Crystal & Space group & Method & Logarithmic mean energy of the phonons that couple in r2SCAN [meV] & London penetration depth without defects in r2SCAN [nm] & Coherence length without defects in r2SCAN [nm] & Spread of the superconducting gap over the Fermi surface in r2SCAN [%] & Product of λ and the phonons' mean square energy in r2SCAN [meV²] \\
\hline
LaGa2 & P6/mmm & r2SCAN & 8.8 & 67 & 169 & 45 & 87 \\